CCSD(T)//ωB97X-D3(BJ) (ωB97X-V for some structures) run on vapor-phase conversion of ReCl₅ and BH₃ into ReHCl₄ and BH₂Cl by exchange of ligands (remark: not checked against measurements; strong spin-orbit coupling is left out; its basis overbinds saddles with such heavy atoms, so the barrier is probably too low) finished: ΔH_TS (T = 298 K, triplet, step 1/2, rel. to separated reactants) = -5.2 kJ mol⁻¹